First-principles data

compound	space group	system	theory	result
InGeI3	Cmcm, No. 63	(110) facet, d_slab = 16.5 Å	PBEsol	ionization potential (IP) 5.50 eV
Rb5NaO2Te	P4/mmm, No. 123	Cl(Te), on 1 of 4 sublattice sites	PET-OMat-S (machine-learned potential)	energy of substitution -1.06 eV
Sb2ScAlO6	R3m	-	PBEsol	direction-averaged optical dielectric constant 5.125; n_avg (long-wavelength limit, mean over directions) 2.264; birefringence Δn (n_e − n_o) -0.117
RbScTe2	P63/mmc, No. 194	(11-20) facet, d_slab = 8.5 Å	PBEsol	electron affinity 3.07 eV
KCuSe	P63/mmc, No. 194	-	PBEsol	computed largest eigenvalue gap in the neighborhood of the Fermi level 0.204 eV; computed E_LUMO − E_HOMO 0.204 eV
Ir7Rh2	P-31m	(11-20) surface, 4.7 Å film	r2SCAN	surface energy σ 2.96 J m⁻²
Nb8Al	Fmmm, No. 69	neutral Nb(Al), supercell of 36 atoms, under aluminum-rich conditions	r2SCAN	defect formation enthalpy ΔH_f 0.53 eV
Mg4Au3In	R-3m, No. 166	-	HISS	computed bandgap energy 0.00 eV